Simulation summary

- Ag4 In1 Sm1 in #160: r²SCAN atomic volume 20.5 Å3/atom
- Cs1 Mo3 S6 in #189: r²SCAN+rVV10 atomic volume 23.9 Å3/atom